{"formula": "NiMo2O7", "sg": "I41/amd", "xc": "r²SCAN+U+rVV10", "density ρ [g cm⁻³]": 4.03, "ΔE vs. competing phases [meV/atom]": 297}
{"formula": "BiNi2AlO6", "sg": "C2, #5", "xc": "r²SCAN+U+rVV10", "density ρ [g cm⁻³]": 6.45, "ΔE vs. competing phases [meV/atom]": 116}
{"formula": "Cd3CoFeCr7S16", "sg": "P63mc", "xc": "r2SCAN", "density ρ [g cm⁻³]": 4.16, "ΔE vs. competing phases [meV/atom]": 30, "cohesive energy per atom [eV atom⁻¹]": 3.93}
{"formula": "Ba4CeIr2O12", "sg": "R-3m", "xc": "r2SCAN", "density ρ [g cm⁻³]": 7.47, "ΔE vs. competing phases [meV/atom]": -7, "cohesive energy per atom [eV atom⁻¹]": 5.52}